When the zirconium tantalum nitride ZrTaN2 in No. 164 is calculated with PBEsol, the volume is 11.4 Å³/atom.